Simulation summary

Formula & Space group & Functional & Titanium 3d occupation number per atom & Titanium 3d band centre (filled states only, Fermi level at zero) [eV] & Copper 3d occupation number per atom & Copper 3d band centre (filled states only, Fermi level at zero) [eV] & Silver 4d occupation number per atom & Silver 4d band centre (filled states only, Fermi level at zero) [eV] \\
\hline
TiCuAg & P4/nmm, tetragonal & r2SCAN meta-GGA & 3.0 & -1.55 & 9.7 & -3.19 & 9.9 & -4.88 \\